First-principles data

At the DFT (PBEsol) level, the tantalum carbide (110) surface (F4̄3m) (10.2 Å thick film) shows a D(E) averaged from about 0.2 eV below to about 0.2 eV above EF of 0.422 states/eV per atom.
According to DFT (LDA), neutral interstitial hydrogen (Hᵢ) in ordered Sn₀.₁₂₅Si₀.₃₇₅Ge₀.₅ (Amm2) (32-atom supercell, elemental reference states) (remark: doubtful: it includes the strain energy of another functional's geometry) has an E_f of 0.90 eV.
According to PET-OMat-S (machine-learned potential), the ordered Ga₀.₆Al₀.₄P (010) surface (Cm) (5.7 Å thick film) has a surface energy σ of 0.85 J/m².
At the SevenNet-l3i5+D3(BJ) (machine-learned potential) level, a sheet of WMoSe4 (Cc) (1 layer) shows a cleavage energy of 0.56 J/m².